When CdHg3ZnS5 (R3m) (at 1.5 GPa) is calculated with DFT (PBEsol), the calculated band gap is 0.00 eV. When PtTaTiW (F-43m) is calculated with DFT (PBEsol), the calculated band gap is 0.00 eV. When Sr2PbO4-type Cd2O4Sn (+1.2% biaxial strain parallel to (100)) is calculated with DFT (r2SCAN), the calculated band gap is 1.08 eV. When Pb2CdS2Se (Cm) (+3% biaxial strain in the (001) plane) is calculated with DFT (r2SCAN), the calculated band gap is 1.10 eV. When Bi2In2O3S3 (P1) is calculated with r2SCAN+D3(BJ), the calculated band gap is 1.62 eV. We ran r2SCAN+rVV10 on GeHfSe (P4/nmm) and found that its calculated band gap is 0.00 eV. When CdTi (P-6m2) (keeping the MgTi lattice) is calculated with hybrid DFT (HSE06), the calculated band gap is 0.00 eV. When FeIr2Ta (I-4m2) is calculated with r2SCAN+rVV10 (remark: not the ground state), the calculated band gap is 0.00 eV. When ordered Hg0.75Zn0.25Te (Amm2) (at 4 GPa) is calculated with SOGGA11, the calculated band gap is 0.65 eV. When As2In4NP (P-42m) is calculated with hybrid DFT (HSE06), the calculated band gap is 0.00 eV. We ran evGW0@r2SCAN on AgOTeY (R-3m) and found that its calculated band gap is 0.93 eV. When half-Heusler HfPdSn (F-43m) (at 0.5 GPa) is calculated with r2SCANh, the calculated band gap is 0.82 eV.